Simulation summary

r²SCAN+rVV10 run on triclinic C₄H₁₁AuBIN₂ (space group P-1, No. 2) finished: effective electron mass at 3° to the a direction = 0.45 m_e, effective electron mass at 15° to the b* axis = 4.7 m_e, electron effective mass at 11° from the normal to the ab plane = 10 m_e
r²SCAN run on tetragonal Pr₄NdN₅ (space group I4, No. 79) finished: minimum neodymium–nitrogen bond distance d_min = 2.49 Å, minimum praseodymium–nitrogen bond distance d_min = 2.52 Å
r²SCAN run on monoclinic Gd(OH)Se (space group P2₁/m, No. 11) finished: density of states effective mass for electrons = 6.0 m_e, CB effective density of states at 300 K = 3.7e+20 cm⁻³, CB1–CB2 separation within the CBM spin channel = 0.00 eV, effective mass of a hole (m*_h) = 0.93 m_e, hole DOS effective mass = 2.0 m_e, valence band effective density of states N_v at 300 K = 7.1e+19 cm⁻³
r²SCAN run on BaLa2Si6 (space group P6/mmm) finished: reflectance at 450 nm = 43 %, reflectance at 550 nm = 56 %, reflectance at 633 nm = 62 %, reflectance at 650 nm = 63 %
r²SCAN shifted to the HSE06 gap run on K2TeClF5 (space group P21/c) finished: refractive index extrapolated to infinite wavelength = 1.55, optical permittivity ε_opt = 2.39, optical constant n at 589 nm = 1.56, long-wavelength birefringence = 0.073, double refraction for 589 nm light = 0.081, V-number = 45
r²SCAN run on rhombohedral Ca₂Rh₃In (space group R-3m, No. 166) finished: number of 4d electrons per rhodium atom in filled states = 8.6, E_F-referenced center of mass of the occupied Rh 4d partial DOS = -1.93 eV, number of 5s electrons per indium atom in filled states = 1.3, E_F-referenced center of mass of the occupied In 5s partial DOS = -6.38 eV, number of 5p electrons per indium atom in filled states = 2.4, E_F-referenced center of mass of the occupied In 5p partial DOS = -2.78 eV
r²SCAN run on Ca3RhZn (space group Pmmn) finished: number of 4d electrons per rhodium atom in filled states = 9.1, E_F-referenced center of mass of the occupied Rh 4d partial DOS = -1.94 eV, number of 3d electrons per zinc atom in filled states = 10, E_F-referenced center of mass of the occupied Zn 3d partial DOS = -7.33 eV
r²SCAN run on Hf3N2 (space group R-3c) finished: density of electronic states at ε_F = 0.31 per eV per atom
r²SCAN run on tetragonal Y₂Pd₅Ge₂ (space group P4/mmm, No. 123) finished: number of 4p electrons per germanium atom in filled states = 3.0, E_F-referenced center of mass of the occupied Ge 4p partial DOS = -3.60 eV
r²SCAN run on La3Sc2S7 (space group C2/m) finished: daylight transmittance of a 10 nm film = 86 %, bandwidth of hyperbolic dispersion = 0.40 eV, mean imaginary part of the interband dielectric function from 800 to 2500 nm = 3.6
r²SCAN run on monoclinic Sr₂NiSi₂ (space group C2/m, No. 12) finished: plasma frequency ω_p = 3.28 eV, RMS Fermi velocity = 4.16 ×10⁵ m/s, ρ_0λ product = 20.9 ×10⁻¹⁶ Ω m², minimum unscreened plasma frequency = 1.72 eV, ħω_p (max) = 4.04 eV, resistivity–mean free path product along the best axis = 13.0 ×10⁻¹⁶ Ω m²
r²SCAN+rVV10 run on Bi(NO3)(SeO3) (space group C2/c) finished: C11 = 59.6 GPa, C12 = 19.7 GPa, C13 = 24.6 GPa, C22 = 89.9 GPa, C23 = 19.2 GPa, C33 = 84.8 GPa